{"formula": "Sc2Ir3Pb2", "sg": "R3m", "xc": "MACE-MPA-0 (machine-learned potential)", "volume [Å³ per atom]": 19.4}
{"formula": "Cu2TlCsCl4", "sg": "I222", "xc": "GGA-PBEsol", "orientationally averaged effective hole mass (harmonic average) [mₑ]": 2.049}
{"formula": "GaSiP", "sg": "R3m", "xc": "r²SCAN", "ΔE_f [eV per atom]": -0.32}
{"formula": "Pd5Co", "sg": "Cmmm", "case": "at p = 2.5 GPa", "xc": "MEAM (force field)", "volume [Å³ per atom]": 13.8}
{"formula": "Co3Cr", "sg": "Pmmm", "xc": "DFT-LDA", "magnetic moment per atom [Bohr magnetons per atom]": 0.46}
{"formula": "TaHf2Cu6As6", "sg": "P-31m", "case": "ε_biax = +1.5% in the (11-20) plane", "xc": "r²SCAN", "volume [Å³ per atom]": 16.9}
{"formula": "Co3U2Si", "sg": "P6_3/mmc", "case": "(0001) biaxial strain, ε_∥ = +3.6%, ε_⊥ = 0", "xc": "GGA-PBEsol", "electronic density of states near the Fermi level (within about 0.4 eV) [states/eV per atom]": 1.686, "DOS spin polarization near E_F [%]": 14.47, "highest spin moment of any atom [Bohr magnetons]": 0.539, "strain-induced change in total energy [meV/atom]": 45.08, "mean in-plane stress (negative in compression) [GPa]": 13.46}
{"formula": "AlZnNi4Ti2", "sg": "P-3m1", "xc": "WC", "calculated bandgap energy [eV]": 0.00}
{"formula": "NbHfCS", "sg": "P-3m1", "xc": "HSE", "calculated bandgap energy [eV]": 0.00}
{"formula": "In2NiIr2CrTi2", "sg": "P-4m2", "xc": "DFT-LDA", "remark": "without LO-TO splitting", "highest optical phonon frequency at Γ [cm⁻¹]": 261}
{"formula": "InLa2Si2", "sg": "C2/m", "xc": "PET-OMAD-S (machine-learned potential)", "minimum optical phonon frequency ω_min at the Γ point (imaginary modes negative) [cm⁻¹]": 42.30}
{"formula": "RuNi", "sg": "Pm-3m", "xc": "revTPSS", "volume [Å³ per atom]": 12.0}